First-principles data

silicon ditelluride (SiTe2) [P21/c], element: Si by r2SCAN, initial state alone → mean initial-state E_B(Si 2p3/2) 100.11 eV, largest initial-state Si 2p3/2 core-level shift between any two sites 0.04 eV